Simulation summary

rev-vdW-DF2 run on vacancy of S beside a vacancy of S across the layer in free-standing monolayer SnS (puckered) (remark: such values missed their lab check) finished: (0/+) CTL above the VBM = 0.46 eV, (0/+) CTL below the CBM = 1.04 eV, (+1/0) charge transition level relative to the vacuum level = -4.33 eV, (-/0) CTL above the VBM = 1.36 eV, (-/0) CTL below the CBM = 0.15 eV, (0/-1) charge transition level relative to the vacuum level = -3.44 eV
optB88-vdW//rev-vdW-DF2 run on CH4* on the Mo/N-terminated β-Mo2N(001) surface (remark: the same calculation in rev-vdW-DF2 missed its lab check) finished: adsorption energy (negative values indicate binding) = -0.24 eV
LAK on r2SCAN geometries run on a-In-Ga-O (cation ratio In:Ga = 1:2), Ga atom (neighbours O at 1.89, 1.95, 1.98, 2.03 and 2.05 Å; nearest metal Ga at 3.02 Å; 1.79 Å from the defect) at an O vacancy (charge +1; the missing O was bonded to 1 In and 3 Ga; nearest metals Ga at 1.8 Å, Ga at 1.8 Å, Ga at 2.3 Å, In at 2.8 Å and Ga at 3.1 Å) (remark: not checked against measurements; a learned potential made the glass; the isotropic part lacks core polarization; this form is never the stable one in HSE06) finished: isotropic ⁶⁹Ga hyperfine interaction A_iso = 311 MHz, ⁶⁹Ga principal HFCC (smallest in magnitude) = 292 MHz, principal value of A(⁶⁹Ga) with the second-largest magnitude = 292 MHz, gallium-69 principal hyperfine parameter A of largest magnitude = 350 MHz
r2SCAN+rVV10 run on Sr-doped tetragonal (P42/nmc) ZrO2 with Sr on 3.12% of cation sites and compensating vacancies on 1.56% of O sites, Zr31SrO63 SQS supercell, one configuration, matched to the polar phase's (001) plane at 0% biaxial strain, own lowest-energy orientation finished: effective coordination number of Sr = 6.8, average bond distance of Sr to its bonded neighbors = 2.446 Å, effective coordination number of Zr = 6.4, average bond distance of Zr to its bonded neighbors = 2.144 Å, effective coordination number of O = 3.2, average bond distance of O to its bonded neighbors = 2.147 Å
RPBE//r2SCAN+rVV10 run on amorphous SiO2 with 4.1 OH per nm², etch step (*O)3Si(OH) + HF(g) → (*O)2SiF(OH) + *OH (HF breaking the Si-O back bond), at a site where one Si atom starts bonded to O at 1.59, O at 1.61, O at 1.64, O at 1.65 Å, 1.45 nm² cell (remark: r2SCAN+rVV10 missed its lab check on barriers; a higher saddle may lie on the way; one patch of a glass that a learned potential made; one site of one small amorphous model; the surface is metastable, as it has a lower form) finished: Ea from the adsorbed state = 1.53 eV, ETS relative to the separated reactants = 1.10 eV, Eb,rev = 0.78 eV
scalar-relativistic Hartree-Fock run on an isolated pair of neutral Cu and Ag atoms, lowest electronic state found, classical scattering by the repulsive part of the potential, by centre-of-mass energy (remark: not checked against measurements) finished: momentum-transfer cross section at 100 eV = 4.31 Å², momentum-transfer cross section at 300 eV = 2.68 Å², momentum-transfer cross section at 1000 eV = 1.45 Å², momentum-transfer cross section at 3000 eV = 0.788 Å²
r2SCAN run on 3C-silicon carbide in F-43m, cubic, yttrium-on-silicon substitution (YSi) (remark: this charge state isn't settled) finished: shortest Y–C separation, defect charge +1 = 2.22 Å, off-center distance of the Y dopant, charge state +1 = 0.17 Å
r2SCAN+rVV10 run on amorphous Si3N4 surface with 4.3 NH2 nm⁻² and 4.3 NH nm⁻², reaction SiH2I2 → SiH2I* + I*, supercell area of 1.16 nm² (remark: not checked against measurements; its edge-sharing tetrahedra may be unusually reactive; one patch of a glass that a learned potential made; the slab has a lower form) finished: ΔE_rxn (separated reactants → adsorbed products) = -1.03 eV
ωB97M-V//ωB97X-D3(BJ) run on gaseous CrBr2, name: chromium dibromide finished: Cr-centred 3d character of the orbital holding the additional electron in the structurally relaxed anion = 64 %, Cr-centred 4s character of the orbital holding the additional electron in the structurally relaxed anion = 33 %, excess-electron orbital RMS radius (optimised anion) = 1.4 Å
rev-vdW-DF2 run on SiH2I adsorbed on Si/Ti-terminated C54-TiSi2(131) (axes a < b < c) (remark: this method missed its lab check) finished: E_f [SiH4(g)/HI(g)/H2(g) reference] = -2.64 eV
r2SCAN run on InGaZnO4 (amorphous), O atom (neighbours Ga at 1.87 Å (which has 3 O), In at 2.12 Å (6 O), In at 2.21 Å (6 O); 3.26 Å from the defect) at an O vacancy holding one H (charge 0; as H on metal; the missing O was bonded to 2 Ga and 1 Zn; nearest metals Zn at 1.8 Å, Ga at 1.9 Å, Ga at 1.9 Å, Zn at 3.2 Å and In at 3.3 Å) (remark: a learned potential made the glass; it may ionize in a larger cell; this form is never the stable one in HSE06) finished: s-orbital spin population in the atom's PAW sphere = 0.006 electrons, p-orbital spin population in the atom's PAW sphere = 0.029 electrons
LAK on r2SCAN geometries run on Ga2O3 (amorphous), Ga atom (neighbours O at 1.83, 1.85, 1.86 and 1.88 Å; nearest metal Ga at 2.94 Å; 3.86 Å from the defect) at an O vacancy holding two H (charge +1; as one H on metal and a hydroxyl; the missing O was bonded to 3 Ga; nearest metals Ga at 1.9 Å, Ga at 1.9 Å, Ga at 2.5 Å, Ga at 3.3 Å and Ga at 3.5 Å) (remark: not checked against measurements; a learned potential made the glass; the isotropic part lacks core polarization; this form is never the stable one in HSE06) finished: isotropic ⁶⁹Ga hyperfine interaction A_iso = 98.0 MHz, ⁶⁹Ga principal HFCC (smallest in magnitude) = 94.0 MHz, principal value of A(⁶⁹Ga) with the second-largest magnitude = 94.0 MHz, gallium-69 principal hyperfine parameter A of largest magnitude = 105 MHz